3C-silicon carbide, Sn on the Si site (Sn_Si), neutral defects at 1e20 cm⁻³; PBEsol (partly with r2SCAN force constants) + T-matrix and Boltzmann transport (remark: the same calculation in r2SCAN missed its lab check; may not be converged in the phonon mesh; from a small supercell, whose images affect the defect strongly); reduction in lattice thermal conductivity at 300 K 60 %; 1/κ_defective − 1/κ_pristine at 300 K 3.1 m K/kW